At the r2SCAN+rVV10 level, a surface P atom (bonded to H and 3 In; 0.4 Å below the adsorbate-free surface's top heavy atom) beside reacted HCl (split into Cl (on In) and H (on P)) on bare, unpassivated (110) InP (coverage = 0.68/nm2) (remark: other products may be lower) shows a r(P-H) of 1.41 Å, a minimum P–In bond length of 2.56 Å and a largest bond length d(P–In) of 2.61 Å. According to r2SCAN+rVV10, a P atom (bonded to 3 H, and to Ir of the surface) of intact adsorbed PH3 on Ir(111)-(2×2) with 0.25 ML of O in fcc sites (coverage = 0.98/nm2) (remark: at best metastable, as a reacted form is lower) has a r(P-H) of 1.41 Å, a P–Ir(surf) bond length of 2.24 Å and a vertical distance above the highest heavy atom of the adsorbate-free surface of 1.1 Å. At the RPBE at r2SCAN's lattice level, the H_i–P_Si pair in zircon-type HfSiO4 (charge state 0, Cs symmetry) shows a phosphorus–hydrogen bond distance in the defect center of 1.397 Å. According to r2SCAN+rVV10, a P atom (bonded to 2 H and C) of gaseous (tert-butyl)phosphine (PH2(tBu)) (free molecule) has a r(P-H) of 1.42 Å and a r(P-C) of 1.88 Å.